crystal  method  remark  decimal logarithm of the compensation charge density in cm⁻³
sodium-doped Cu₂O with a dopant concentration of 10^15 cm⁻³, annealed at 500 °C after growth at 520 °C, an anion share of 1 and a hydrogen partial pressure of 10^0 bar  HSE06 defect energies in mass-action equilibrium  hydrogen from H2 or its compound with the anion, whichever gives it the lower chemical potential; an upper limit  12